Simulation summary

Q: What does r2SCAN meta-GGA give for ScGeO(101) (No. 129)?
A: The surface energy γ is 0.92 J m⁻².

Task: estimate the r2SCAN meta-GGA result for Nb₂RuB₂(212) (No. 128).
Answer: surface energy γ 2.85 J m⁻²

Task: estimate the r2SCAN meta-GGA result for Y₇Pd₈PtBi₈(11-26) (No. 160).
Answer: surface energy γ 1.00 J m⁻²

Task: estimate the r2SCAN meta-GGA result for ordered Hg₀.₅Cd₀.₅Te(102) (No. 122).
Answer: surface energy γ 0.21 J m⁻²